Simulation summary

A Zn atom (bonded to 4 O at 1.88 to 2.02 Å) in non-crystalline InGaZnO<sub>4</sub> (defect-free, melt-quenched sample 3) was studied in HSE06 on r²SCAN geometries (remark: such values missed their lab check; a learned potential made the glass), where its C_Q(⁶⁷Zn) equals 18.5 MHz.